Crystal & Symmetry & System & Method & Remark & Result & observed \\
\hline
strontium selenite (SrSeO3) & Pnma, orthorhombic & (100) surface plane, thickness t = 6.2 Å & PBEsol & - & ionization energy 5.7 eV & - \\
Nb2 Ni1 Pt1 & I4/mmm, tetragonal & neutral Nb monovacancy (V_Nb), 36-atom supercell, referenced to the pure elements & HSE06 & doubtful: it includes the strain energy of another functional's geometry & defect formation energy 2.4 eV & - \\
Au1 Ga2 Pd2(100) surface & P4/mbm, tetragonal & thickness t = 10.7 Å & HSE03+SOC & doubtful & density of states within about 0.2 eV of the Fermi level 0.397 states/eV per atom & - \\
Mg4 Ni1 Rh1 & P4/mmm, tetragonal & neutral Mg antisite on the Rh site (Mg_Rh), 24-atom supercell, referenced to the pure elements & r²SCAN & - & defect formation energy 1.5 eV & - \\
S1 Sb2 Se2 & R-3m, rhombohedral & 2D sheet, 2-layer slab & r²SCAN+D3(BJ) & - & electron affinity 4.8 eV & - \\
I5 K3 Na2 & Immm, orthorhombic & S at the I position (S_I) (next to 4 K and 2 Na), 1 in every 15 substituted & PBEsol & - & net spin moment of the cell 1 μB & - \\
arsenic(V) sulfide (As2S5) & Fdd2, orthorhombic & Se at the S position (Se_S) (next to 2 As), 1 in every 30 substituted & PBEsol & - & theoretical widest gap near the Fermi level 1.941 eV; theoretical gap between filled and empty levels 1.941 eV & undoped As2S5 (amorphous): optical gap 2.2 eV (optical absorption edge) \\
Ge1 Ni1 Ta1(010) surface & Pnma, orthorhombic & thickness t = 3.7 Å & PBEsol & - & surface energy 2.2 J/m2 & - \\